First-principles data

With r2SCAN+rVV10, we obtain for NaNpI4 [No. 12] a mean Bader charge (Na) of 0.86 e, a mean Bader charge (Np) of 1.82 e and a mean Bader charge (I) of -0.67 e.

With r2SCAN, we obtain for ScMg2Ag [No. 216] a states at the Fermi level per eV per atom of its element (Sc 3d) of 1.34 and a states at the Fermi level per eV per atom of its element (Ag 4d) of 0.041.